First-principles data

Pca2_1 Hf0.5Zr0.5O2 (011) slab in vacuum (8 cation layers), polar axis c, Hf and Zr in alternate planes, with 3 NH3 taken up on each face per 37 Å² cell by PBEsol on r2SCAN+rVV10 geometries (remark: not checked against measurements; includes the effect of the field from its faces' net charge; the bare film is only metastable; it may have no barrier to the lower form; only metastable) → adsorption energy per NH3 relative to the bare film (negative if favorable) -0.973 eV
Pca2_1 HfO2 (001) slab in vacuum (6 cation layers), polar axis c, with 1 × (O replaced by 2 F) on each face per 26 Å² cell, faces named by its polarization as cut by r2SCAN on r2SCAN+rVV10 geometries (remark: not checked against measurements; the film left that phase as it relaxed, and what it became depends on the search; rough, as the bare film leaves this phase) → E_sub per substitution of 2 F for one O on the pristine slab, using HF and producing H2O (negative when energetically favoured) -2.861 eV
slab model of the tetragonal ZrO2 (001) surface (P42/nmc, free-standing, 6 cation layers), indexed on a 3.6 × 3.6 × 5.2 Å cell, with 1 × (O added as a peroxide) on each face per 26 Å² cell by PBEsol on r2SCAN+rVV10 geometries (remark: not checked against measurements; the bare film is only metastable) → adsorption energy per O atom as peroxide, relative to the bare film and O2 (negative if favorable) -0.120 eV